First-principles data

Compound; Symmetry; System; Functional; Result
rock-salt LaO; Fm-3m; -3% biaxial strain in the (001) plane; r²SCAN; "D(E) averaged from about 0.2 eV below to about 0.2 eV above EF 0.474 states/eV per atom; average vF 7.371 10⁵ m/s; unscreened plasma energy averaged over polarisation directions 6.915 eV; basal-plane Drude plasma energy ħω_p 6.976 eV; free-carrier plasma energy in the c direction 6.791 eV; ρ × λ (directional average) 8.477 10⁻¹⁶ Ω m²"
LaFe2Si2; I4/mmm; -; LDA (VWN); D(E) averaged from about 0.2 eV below to about 0.2 eV above EF 0.675 states/eV per atom
Nb2Ta4Mo3; P-3m1; on the lattice of Nb2W4Mo3; LDA; D(E) averaged from about 0.2 eV below to about 0.2 eV above EF 0.830 states/eV per atom
CrB-type NbB; -; -0.8% biaxial strain in the (001) plane; HSE06; "D(E) averaged from about 0.2 eV below to about 0.2 eV above EF 0.199 states/eV per atom; average vF 6.616 10⁵ m/s; strain energy 2.911 meV/atom; average in-plane normal stress (+ tensile, − compressive) -5.218 GPa"